compound	symmetry	case	measured	method	result
In2(CO3)3	R32	-	-	r²SCAN	crystallographic density D_x 4.18 g cm⁻³; cohesive energy 5.31 eV atom⁻¹
RhPd2As6	Pbca	-	-	r²SCAN	crystallographic density D_x 7.84 g cm⁻³; signed distance to the hull of all other phases (positive above) 31 meV per atom; cohesive energy 3.82 eV atom⁻¹; density of states at the Fermi level 0.38 per eV per atom
CsTi2As2O	P4/mmm	-	-	r²SCAN	crystallographic density D_x 4.86 g cm⁻³; signed distance to the hull of all other phases (positive above) 1 meV per atom; cohesive energy 4.65 eV atom⁻¹; density of states at the Fermi level 0.38 per eV per atom
CsLa2YTe4	R-3m	-	-	r2SCAN+rVV10	crystallographic density D_x 5.74 g cm⁻³; signed distance to the hull of all other phases (positive above) 39 meV per atom; cohesive energy 4.67 eV atom⁻¹; density of states at the Fermi level 0.40 per eV per atom
PtSiS	P213	-	-	r2SCAN+rVV10	crystallographic density D_x 8.72 g cm⁻³; signed distance to the hull of all other phases (positive above) 36 meV per atom; cohesive energy 5.47 eV atom⁻¹
Ir2Si3	P63/mmc	-	-	r²SCAN	crystallographic density D_x 10.24 g cm⁻³; signed distance to the hull of all other phases (positive above) 111 meV per atom; cohesive energy 6.22 eV atom⁻¹; density of states at the Fermi level 0.29 per eV per atom
Si2O3Cl2	R-3	-	-	r2SCAN+rVV10	crystallographic density D_x 2.00 g cm⁻³; signed distance to the hull of all other phases (positive above) 30 meV per atom; cohesive energy 5.44 eV atom⁻¹
K5In4I9	I4/mmm	-	-	r2SCAN+rVV10	crystallographic density D_x 3.95 g cm⁻³; signed distance to the hull of all other phases (positive above) 28 meV per atom; cohesive energy 2.72 eV atom⁻¹
Si4O7S2	C2/c	-	-	r²SCAN	crystallographic density D_x 2.25 g cm⁻³; signed distance to the hull of all other phases (positive above) 55 meV per atom; cohesive energy 5.89 eV atom⁻¹
Na3ScGe2Se6	P312	-	-	r2SCAN+rVV10	crystallographic density D_x 4.08 g cm⁻³; signed distance to the hull of all other phases (positive above) 5 meV per atom; cohesive energy 3.77 eV atom⁻¹
half-Heusler ZrIrAs	-	-	-	r²SCAN	crystallographic density D_x 10.37 g cm⁻³; cohesive energy 6.29 eV atom⁻¹
Na6Li6MgO7	R-3	-	-	r2SCAN+rVV10	crystallographic density D_x 2.31 g cm⁻³; signed distance to the hull of all other phases (positive above) 168 meV per atom; cohesive energy 3.57 eV atom⁻¹
Si16BC15	Pm	no spin	-	r2SCANh	crystallographic density D_x 3.19 g cm⁻³
Co2Ni9	Cmcm	-	-	r²SCAN	crystallographic density D_x 9.19 g cm⁻³; signed distance to the hull of all other phases (positive above) 36 meV per atom; cohesive energy 4.64 eV atom⁻¹; density of states at the Fermi level 0.99 per eV per atom
AgHg3	Cmcm	-	-	r²SCAN	crystallographic density D_x 12.46 g cm⁻³; signed distance to the hull of all other phases (positive above) 83 meV per atom; cohesive energy 0.98 eV atom⁻¹; density of states at the Fermi level 0.26 per eV per atom
NaLi5MgTe4	C2/c	-	-	optB86b-vdW	crystallographic density D_x 3.39 g cm⁻³
InGa5(OH)6F12	P-3	-	-	r²SCAN	crystallographic density D_x 4.28 g cm⁻³; signed distance to the hull of all other phases (positive above) 34 meV per atom; cohesive energy 4.13 eV atom⁻¹
C11b NbSi2	I4/mmm	-	NbSi2 (P6222): density 5.7 g/cm³ (X-ray)	r²SCAN	crystallographic density D_x 5.63 g cm⁻³; signed distance to the hull of all other phases (positive above) 116 meV per atom; cohesive energy 5.66 eV atom⁻¹; density of states at the Fermi level 0.28 per eV per atom
Y3Ni2RhAs3	Cmcm	-	-	r²SCAN	crystallographic density D_x 7.04 g cm⁻³; signed distance to the hull of all other phases (positive above) 43 meV per atom; cohesive energy 5.16 eV atom⁻¹; density of states at the Fermi level 0.26 per eV per atom
Pt7IrO15F	P31	-	-	B3LYP	crystallographic density D_x 12.28 g cm⁻³; signed distance to the hull of all other phases (positive above) 127 meV per atom
Sc2Mg7Sn	P4/mmm	-	-	r²SCAN	crystallographic density D_x 2.77 g cm⁻³; signed distance to the hull of all other phases (positive above) 63 meV per atom; cohesive energy 2.47 eV atom⁻¹; density of states at the Fermi level 0.54 per eV per atom
MgO2	Pnnm	-	MgO2 (Pa-3): density 3.3 g/cm³, cohesive energy 303.6 kcal/mol (single crystal, atomization enthalpy at 298.15 K)	r2SCAN+rVV10	crystallographic density D_x 3.28 g cm⁻³; signed distance to the hull of all other phases (positive above) 138 meV per atom; cohesive energy 4.41 eV atom⁻¹
Ac2SbN	P4/nmm	-	-	r2SCAN+rVV10	crystallographic density D_x 8.20 g cm⁻³; signed distance to the hull of all other phases (positive above) -62 meV per atom; cohesive energy 5.30 eV atom⁻¹
Pt3Sc2Te3	Imm2	-	-	r²SCAN	crystallographic density D_x 9.23 g cm⁻³; signed distance to the hull of all other phases (positive above) 77 meV per atom; cohesive energy 5.00 eV atom⁻¹; density of states at the Fermi level 0.00 per eV per atom